Simulation summary

## sinoite (Si2N2O), P-Al pair (P_{Si}–Al_{Si}), in its lowest form at each charge
DD-r2SCAN results
remark: not checked against measurements
algebraically smallest eigenvalue of Pij, the elastic dipole tensor, in the 0 charge state (positive if the crystal expands): 0.2 eV
second-largest principal component of the elastic dipole tensor for charge state 0 (positive if the defect expands the lattice): 1.1 eV
P1 in the 0 charge state (elastic dipole principal values ordered P1 ≥ P2 ≥ P3, positive for dilatation of the crystal): 3.2 eV